Computed values

compound	space group	system	functional	result
Sr3Au4Al2	C2/m	-	PET-OMAD-S (machine-learned potential)	mean atomic volume 24.0 Å³ per atom
ZrPdGe	Pnma	-	PET-OMat-S (machine-learned potential)	formation energy from the elements -0.90 eV/atom
Ba4N2FBr	R-3m, No. 166	-	LDA	calculated largest gap near E_F 0.941 eV; calculated electronic gap between occupied and empty levels 0.941 eV
YbCr2Si2	I4/mmm, No. 139	Zr-on-Yb substitution, 1 in 5	GGA-PBEsol	a-axis lattice constant 3.712 Å; c-axis lattice parameter 10.75 Å; mean dopant-site bond length (CN = 8) 2.849 Å; change in average atomic volume -0.901 %